Computed values

Q: What does r²SCAN give for Ba2SrSbO6 (space group R-3)?
A: The plasma frequency is 0.96 eV, the √⟨v_F²⟩ is 1.02 ×10⁵ m/s, the resistivity–mean free path product (ρλ) is 60.9 ×10⁻¹⁶ Ω m², the ħω_p,min is 0.93 eV, the maximum plasma energy ħω_p is 0.97 eV and the resistivity–mean free path product along the best axis is 59.3 ×10⁻¹⁶ Ω m².

Task: estimate the r2SCAN+U result for Li3Co9O16 (space group P1).
Answer: computed electronic band gap 0.93 eV

Q: What does HSE06 give for CaMnP4O12 (space group C2/c)?
A: The maximum absolute local magnetic moment on Mn (atomic-sphere integration) is 4.26 Bohr magnetons.

Task: estimate the r²SCAN result for ScTiAu4 (space group P4/mmm).
Answer: V_zz(Sc) -0.13 ×10²¹ V/m², η of the EFG at Sc 0.00, Sc NQCC (absolute value) 0.679 MHz, highest Sc NQR frequency 0.146 MHz, V_zz(Ti) 0.61 ×10²¹ V/m² and η of the EFG at Ti 0.00

Q: What does r²SCAN give for ZrTaRu2Si2 (space group Pm)?
A: The g(E_F) is 0.45 per eV per atom.

Task: estimate the r²SCAN result for GdFe6Ga6 (space group Immm).
Answer: Bader volume averaged over Gd sites 16.2 Å^3, Bader volume averaged over Fe sites 12.8 Å^3 and Bader volume averaged over Ga sites 15.5 Å^3

Task: estimate the r2SCAN+rVV10 result for C14H10F2O4S2 (space group P-1).
Answer: 2p orbital population per C atom (occupied states) 2.5, centre of gravity of the occupied C 2p states with respect to the top of the valence band -5.90 eV, 1s orbital population per H atom (occupied states) 0.7, centre of gravity of the occupied H 1s states with respect to the top of the valence band -6.09 eV, 2p orbital population per O atom (occupied states) 4.3 and centre of gravity of the occupied O 2p states with respect to the top of the valence band -4.46 eV

Q: What does r²SCAN give for NdGeBO5 (space group P21/c)?
A: The Bader partial charge averaged over Nd sites is 2.32 e, the Bader partial charge averaged over Ge sites is 2.51 e, the Bader partial charge averaged over B sites is 2.43 e and the Bader partial charge averaged over O sites is -1.45 e.

Q: What does r2SCAN+U give for NaSnMoF6 (space group P-31c)?
A: The d_NN(Mo–F) is 2.07 angstrom, the d_NN(Na–F) is 2.27 angstrom and the d_NN(Sn–F) is 2.41 angstrom.

Q: What does r²SCAN give for NbMn4Ir (space group F-43m)?
A: The magnetic moment is 0.00 μ_B/atom.

Q: What does r²SCAN give for LaPd4Ag2 (space group I4/mmm)?
A: The Pd NQCC (absolute value) is 151 MHz, the highest Pd NQR frequency is 44.3 MHz, the V_zz(Ag) is -1.52 ×10²¹ V/m² and the η of the EFG at Ag is 0.00.

Task: estimate the r2SCAN+rVV10 result for C3H3N7O3 (space group P-1).
Answer: linear pressure coefficient of E_g -117 meV/GPa, computed ∂E_g/∂(ln V) 1.79 eV, computed hydrostatic deformation potential of the lowest direct gap (dE/d ln V) 1.45 eV and bulk modulus B 15.3 GPa

Task: estimate the r²SCAN result for Sc4PSe3 (space group Cmmm).
Answer: ε_1 at 633 nm -0.16 and imaginary part of the dielectric constant at a wavelength of 633 nm 3.9

Task: estimate the r²SCAN result for CaSnO2S (space group P4mm).
Answer: computed lowest direct energy gap with spin–orbit effects 1.24 eV

Q: What does r²SCAN give for Zr4RhSi (space group I422)?
A: The R at λ = 450 nm is 52 %, the R at λ = 550 nm is 55 %, the R at λ = 633 nm is 64 % and the R at λ = 650 nm is 65 %.

Q: What does r2SCAN+rVV10 give for C22H32N8O10PtS4 (space group P-1)?
A: The computed electronic band gap is 1.17 eV.

Task: estimate the r2SCAN+U result for K2SrPuF8 (space group I-4m2).
Answer: V_zz(Sr) 1.49 ×10²¹ V/m², η of the EFG at Sr 0.70, Sr NQCC (absolute value) 11.0 MHz, highest Sr NQR frequency 1.75 MHz, V_zz(F) 5.32 ×10²¹ V/m² and η of the EFG at F 0.04

Q: What does r²SCAN give for ScZrFe4 (space group F-43m)?
A: The position of the reflectivity dip is 410 nm and the dip reflectivity R_dip is 48 %.

Q: What does r²SCAN give for Ti4Ir3Cu (space group Fmmm)?
A: The abs. cross section per particle volume (small sphere in water, 400–700 nm) is 12 μm²/μm³ and the abs. cross section per particle volume (small sphere in water, 700–1350 nm) is 4.5 μm²/μm³.

Q: What does r2SCAN+rVV10 give for La5GaTe8 (space group I-4)?
A: The computed lowest direct energy gap with spin–orbit effects is 1.25 eV.

Task: estimate the r²SCAN result for AgAl6 (space group R-3m).
Answer: E_f 0.00 eV per atom

Q: What does r²SCAN give for Zr5Ge3B (space group P63/mcm)?
A: The CIELAB lightness L* is 76, the redness (a*) is -3, the CIELAB b* is 1 and the CIELAB chroma C* is 3.

Task: estimate the r²SCAN result for V4GaC2P (space group P-6m2).
Answer: Bader partial charge averaged over V sites 1.30 e, Bader partial charge averaged over Ga sites -0.62 e, Bader partial charge averaged over C sites -1.76 e and Bader partial charge averaged over P sites -1.07 e

Task: estimate the r²SCAN result for Ca2AgUS5 (space group Cmc21).
Answer: E_above_hull 56 meV/atom, cohesive energy 4.71 eV per atom, ρ_calc 4.53 g/cc and energy of formation including the spin-orbit interaction -1.689 eV per atom

Task: estimate the r²SCAN result for In4Ga5Sn2 (space group P2/m).
Answer: plasma frequency 6.46 eV, √⟨v_F²⟩ 9.76 ×10⁵ m/s, resistivity–mean free path product (ρλ) 12.2 ×10⁻¹⁶ Ω m², ħω_p,min 6.26 eV, maximum plasma energy ħω_p 6.68 eV and resistivity–mean free path product along the best axis 11.7 ×10⁻¹⁶ Ω m²

Task: estimate the r²SCAN result for LiPuOTe (space group P4/nmm).
Answer: Bader partial charge averaged over Li sites 0.86 e, Bader partial charge averaged over Pu sites 1.98 e, Bader partial charge averaged over O sites -1.33 e and Bader partial charge averaged over Te sites -1.50 e

Q: What does HSE06 give for Ba3Nb2O2(PO4)4 (space group P-1)?
A: The computed electronic band gap is 4.90 eV.

Q: What does r2SCAN shifted to the HSE06 gap give for PbFCl-type NdSF?
A: The long-wavelength limit of the optical refractive index n_∞ is 2.31, the optical dielectric constant is 5.32, the 589 nm refractive index is 2.42, the birefringence Δn at long wavelengths is 0.169, the birefringence Δn at 589 nm is 0.224 and the direct-transition absorption onset at α = 1 × 10⁴ cm⁻¹ is 2.63 eV.
In experiments on it, the refractive index is 2.04 (tetragonal, PbFCl type, least principal value, immersion).

Q: What does r²SCAN give for Zr4AlC3 (space group P63/mmc)?
A: The g(E_F) is 0.18 per eV per atom.

Q: What does r2SCAN+rVV10 give for InGaSeS (space group P-3m1)?
A: The elastic stiffness constant C11 is 91.0 GPa, the elastic stiffness constant C12 is 27.8 GPa, the elastic stiffness constant C13 is 11.5 GPa, the elastic stiffness constant C33 is 36.0 GPa, the elastic stiffness constant C44 is 9.6 GPa and the elastic stiffness constant C14 is 0.2 GPa.

Task: estimate the r²SCAN result for MgZrCo (space group Cmcm).
Answer: elastic stiffness constant C44 63.8 GPa, elastic stiffness constant C55 62.1 GPa and elastic stiffness constant C66 5.0 GPa

Task: estimate the r²SCAN result for Sr2Mg4AgAu3 (space group P-4m2).
Answer: g(E_F) 0.47 per eV per atom